First-principles data

Crystal  Symmetry  Case  Method  Remark  Result  measured
Al4Mn8TaTi3  Pm-3m  -  SevenNet-0 (machine-learned potential)  -  bulk modulus 196 GPa  -
AgAl6NiTi4  Imm2  neutral Al-site vacancy (site 3 of 6), cell size N_atoms = 24  optB86b-vdW  -  density of states within about 0.4 eV of the Fermi level 0.822 states/eV per atom  -
C2N4SrZn  P2_1/m  Si incorporated on the C sublattice (site 1 of 2), 1-in-8 replacement  LC-ωPBE  -  theoretical widest gap near the Fermi level 8.635 eV; theoretical gap between filled and empty levels 8.635 eV  -
Pt2S8Se2Sn3  P3m1  Sb incorporated on the S sublattice (site 5 of 8), 1-in-24 replacement  rVV10  -  substitution energy 0.63 eV  -
Pd3PtTe8  C2/m  -  r2SCAN+D3(BJ)  -  formation energy -0.38 eV/atom  -
Co4Ga3Ta  I4/mmm  (100) slab, 8.2 Å slab  GGA-PBEsol  -  density of states within about 0.2 eV of the Fermi level 0.600 states/eV per atom; largest spin moment on one atom 0.000 μB  -
NaSr2RuO6  P21/c  neutral Sr-on-Na antisite, 40-atom cell, from the pure elements  GGA-PBEsol  -  formation energy -2.81 eV  -
Al3Ru6TaTi2  P-3m1  neutral Ti-on-Al antisite (site 1 of 2), 36-atom cell, chemical potentials of the pure elements  r2SCAN+SOC  -  formation energy -0.17 eV  -
CuAu-type copper indium sulfide  -  Ge incorporated on the In sublattice, 1-in-8 replacement  r²SCAN  -  substitution energy 1.83 eV  -
Au2CuMg3Y3  P-62m  -  WC  doubtful: it includes the strain energy of another functional's geometry  formation energy -0.54 eV/atom  -
S6TiZr2  C2/m  nanosheet, 2-layer stack  r2SCAN-L  -  ionization energy 6.37 eV  -
MgO6Sn3Zn2  Pmm2  neutral Sn self-interstitial, 24-atom cell, chemical potentials of the pure elements  r2SCAN+rVV10  doubtful: it includes the strain energy of another functional's geometry  formation energy 2.89 eV  -
Pd3AuCu4Sn4  I4mm  -  GGA-PBEsol  -  volume 16.8 Å³/atom  -
Ru3Sc2Sn  P-3m1  -  r²SCAN  -  density of states within about 0.4 eV of the Fermi level 0.713 states/eV per atom  -
Al3Au4Sr2Zn  P-4m2  Ag incorporated on the Au sublattice (site 2 of 3), Ag doping level: 12.5%  r2SCAN+SOC  -  density of states within about 0.4 eV of the Fermi level 0.476 states/eV per atom  -
zirconium trisulfide  P2_1/m  I incorporated on the S sublattice (site 2 of 3), 1-in-24 replacement  HSE06+D3(BJ)  doubtful: it includes the strain energy of another functional's geometry  substitution energy 0.88 eV  -
Ta5Ga2C3  R-3m  -  DFT-LDA  doubtful: it includes the strain energy of another functional's geometry  formation energy -0.64 eV/atom  -
FeIrGa  P-62m  (10-10) surface, 10.3 Å film  HSE  doubtful  work function 4.80 eV  -
BCa3Ir2  C2/c  (100) slab, 9.0 Å slab  r2SCAN+SOC  doubtful: it includes the strain energy of another functional's geometry  surface energy 1.16 J/m2  -
GeRu5Ti4  P4/mmm  -  GGA-PBEsol  -  formation energy -0.69 eV/atom  -
Al3La9O2  P-3m1  F incorporated on the O sublattice, 1-in-4 replacement  r2SCAN+D3(BJ)-ATM  -  density of states within about 0.4 eV of the Fermi level 0.879 states/eV per atom  -
C11b molybdenum digermanide  -  (100) slab, 8.2 Å slab  r²SCAN  -  theoretical band gap 0.00 eV  bulk MoGe2 (phase not stated): band gap = 0 eV (metallic, no gap)
Co2NiRh  P4mm  -  HSE  doubtful: it includes the strain energy of another functional's geometry  formation energy -0.07 eV/atom  -
Co3Si  Cmcm  (010) slab, 3.7 Å slab  GGA-PBEsol  -  work function 4.86 eV  -
Ge3Na2P3  P-1  Ba incorporated on the Na sublattice (12-fold site), 1-in-8 replacement  r²SCAN  -  lattice constant a 3.641 Å; lattice constant b 8.993 Å; lattice constant c 11.58 Å; mean distance from the doped site to its 12 nearest neighbours 3.467 Å; change in volume per atom 2.481 %  -
Au2PtZn  P4/mmm  Ni incorporated on the Au sublattice, 1-in-16 replacement  SCAN+rVV10  doubtful: it includes the strain energy of another functional's geometry  substitution energy 0.02 eV  -
stannite copper zinc germanium sulfide  I-42m  Se incorporated on the Cu sublattice, 1-in-8 replacement  DFT-LDA  -  theoretical widest gap near the Fermi level 0.238 eV; theoretical gap between filled and empty levels 0.000 eV  undoped Cu2ZnGeS4 (stannite, I-42m): band gap = 2.25 eV (300 K, direct)
HfIn4Rh6Ti  Amm2  -  r²SCAN  -  mean distance from Hf to its 8 nearest neighbours 2.722 Å  -
Al2CuMo5  P-4m2  -  r²SCAN  -  volume 15.0 Å³/atom  -
AgAuZr2  P4/mmm  neutral C interstitial, 32-atom cell, chemical potentials of the pure elements  MACE-MPA-0 (machine-learned potential)  -  formation energy -0.56 eV  -
S4SnTi  Imma  -  PET-MAD-S 1.6 (machine-learned potential)  -  shear modulus (Hill average) 29.25 GPa; Young's modulus (Hill average) 72.50 GPa; Poisson's ratio (Hill average) 0.239; longitudinal speed of sound in a polycrystal 4.781 km/s; transverse speed of sound in a polycrystal 2.799 km/s; elastic Debye temperature 330.5 K  -
ε-Al8Fe5  -  Sn incorporated on the Fe sublattice (12-fold site), 1-in-10 replacement  HSE  -  density of states within about 0.4 eV of the Fermi level 0.237 states/eV per atom; spin polarisation near the Fermi level -19.87 %; net spin moment of the cell 16.39 μB; largest spin moment on one atom 2.538 μB  -